{"compound": "W (tungsten)", "space_group": "Im-3m", "system": "W-site Ti impurity at the screw dislocation (b = 1/2⟨111⟩), b = 1/2⟨111⟩, ξ ∥ ⟨111⟩, defect repeated periodically every 8.2 Å along the line", "method": "PBEsol", "d_NN(Ti) in the bulk [Å]": 2.73, "Löwdin partial charge of Ti in bulk material [e]": 0.30}